ZrNiCuSi2 in I-4m2, No. 119, +2.4% strain along the [100] axis, no transverse cell relaxation
functional: r2SCAN meta-GGA
density of states within about 0.2 eV of the Fermi level: 0.268 states/eV per atom
energy relative to the unstrained cell: 6.525 meV/atom
uniaxial stress, positive in tension: 6.168 GPa

Ti2NbCu6 in P6/mmm, No. 191
functional: r2SCAN meta-GGA
density of states within about 0.2 eV of the Fermi level: 0.496 states/eV per atom

ScZrAl in I4mm, No. 107
functional: AM05
density of states within about 0.2 eV of the Fermi level: 0.802 states/eV per atom
mean Fermi velocity: 3.177 10⁵ m/s

Au4AgIn in C2/m, No. 12
functional: r2SCAN meta-GGA
density of states within about 0.2 eV of the Fermi level: 0.292 states/eV per atom
Drude plasma energy (mean over directions): 8.017 eV
resistivity times mean free path, ρλ (mean over directions): 9.856 10⁻¹⁶ Ω m²